{"compound": "Ga4AlPSb4", "space_group": "Imm2", "system": "neutral Sb-on-Ga antisite (site 4 of 4), 30-atom cell", "method": "r²SCAN", "average displacement of first-nearest-neighbor atoms away from the defect site [angstrom]": 0.230, "maximum host-atom displacement Δr_max [angstrom]": 0.395}
{"compound": "CdHgS2", "space_group": "P3m1", "system": "Bi substituting for S (next to 4 Cd), 1 in 16", "method": "r²SCAN+D3(BJ)-ATM", "remark": "doubtful: the moment doesn't fit the electron count, so bands are partly filled on this k-mesh", "total spin magnetic moment of the cell [Bohr magnetons]": 0.693, "maximum site-projected spin moment [Bohr magnetons]": 0.220}
{"compound": "(010) monoclinic Cd4ZnSeTe4 surface", "space_group": "Cm", "system": "4.5 Å thick film", "method": "GGA-PBEsol", "theoretical minimum direct energy gap [eV]": 2.031}
{"compound": "Pd8AgTe2", "space_group": "C2/m", "method": "DFT-LDA", "average volume per atom [Å³/atom]": 15.9}
{"compound": "trigonal ScHf3N2", "space_group": "P-3m1", "system": "neutral hydrogen interstitial, calculated in a cell of 36 atoms", "method": "DFT-LDA", "density of states within about 0.4 eV of the Fermi energy [states/eV per atom]": 0.706}
{"compound": "K3Na3BiSb", "space_group": "Cm", "method": "HSE", "theoretical energy gap [eV]": 0.66}
{"compound": "SC16 GaAs", "space_group": "Pa-3", "system": "copper-on-gallium substitution, 1/32 substitution", "method": "r²SCAN", "theoretical HOMO-LUMO gap [eV]": 0.000}
{"compound": "(10-10) hexagonal Rh3Sn surface", "space_group": "P63/mmc", "system": "14.5 Å thick film", "method": "HSE", "remark": "doubtful: it includes the strain energy of another functional's geometry", "surface energy γ [J/m2]": 1.51}
{"compound": "tetragonal Cu2ZnSnS4", "space_group": "I-42m", "system": "bismuth-on-sulfur substitution, 1/16 substitution", "method": "WC", "remark": "doubtful: it includes the strain energy of another functional's geometry", "substitutional energy [eV]": 2.40}
{"compound": "hexagonal Nb2WCN2", "space_group": "P-6m2", "method": "PBEsol+DMFT", "largest paramagnetic-state d-shell local moment at long times [Bohr magnetons]": 0.013, "maximum equal-time d-shell moment [Bohr magnetons]": 1.623}
{"compound": "orthorhombic AlFe9Si6", "space_group": "Amm2", "system": "dopants close together", "method": "HSE", "remark": "doubtful", "total spin magnetic moment of the cell [Bohr magnetons]": 37.12}
{"compound": "Sn2Si3", "space_group": "Cm", "system": "In substituting for Sn (site 1 of 4), 1 in 12", "method": "vdW-DF3-opt2", "density of states within about 0.4 eV of the Fermi energy [states/eV per atom]": 0.100}
{"compound": "triclinic V2Ti2O7", "space_group": "P-1", "method": "GGA-PBEsol", "lowest q = 0 optical phonon frequency ν_opt (minus sign if imaginary) [cm-1]": 76.28}
{"compound": "Co4Pt3Pd", "space_group": "P4/mmm", "method": "LDA (VWN)", "density of states within about 0.4 eV of the Fermi energy [states/eV per atom]": 1.250, "DOS spin polarization near E_F [%]": -54.23, "maximum site-projected spin moment [Bohr magnetons]": 1.841}
{"compound": "MgScNi", "space_group": "P4/mmm", "method": "HSE", "density of states within about 0.2 eV of the Fermi energy [states/eV per atom]": 0.494}
{"compound": "CaB2NbO6", "space_group": "R-3", "system": "neutral B vacancy, 40-atom cell", "method": "r²SCAN-L", "density of states within about 0.4 eV of the Fermi energy [states/eV per atom]": 0.385}
{"compound": "Hf3RhCo2", "space_group": "P4/mmm", "system": "(110) surface, 8.9 Å film", "method": "N12", "remark": "doubtful", "work function Φ [eV]": 3.69}
{"compound": "Ca2La2Ir", "space_group": "P2/m", "system": "Ag substituting for Ir, 1 in 6", "method": "GGA-PBEsol", "density of states within about 0.4 eV of the Fermi energy [states/eV per atom]": 1.074}
{"compound": "Ni2SnTe2", "space_group": "P63/mmc", "system": "sheet, 3 layers", "method": "DFT-LDA", "cleavage energy [J/m2]": 0.64}
{"compound": "fluorite-type PtIn2", "method": "r²SCAN", "density of states within about 0.4 eV of the Fermi energy [states/eV per atom]": 0.366}
{"compound": "AgCrTe2", "space_group": "R-3m", "method": "MACE-MPA-0 (machine-learned potential)", "average volume per atom [Å³/atom]": 28.4}
{"compound": "monoclinic W2Mo3S4Se6", "space_group": "Cm", "system": "nanosheet, layer count 1", "method": "HSE06+D3(BJ)", "theoretical minimum direct energy gap [eV]": 2.003}
{"compound": "(110) cubic AuCu surface", "space_group": "Pm-3m", "system": "4.3 Å thick film", "method": "r²SCAN", "mean distance to the closest neighbouring atom [angstrom]": 2.614, "film thickness measured between the outermost atomic centers [angstrom]": 2.412, "smallest interatomic separation [angstrom]": 2.614}
{"compound": "SrRuNiSi2", "space_group": "I-4m2", "system": "Pd substituting for Ni, 1 in 5", "method": "r²SCAN", "substitutional energy [eV]": -0.50}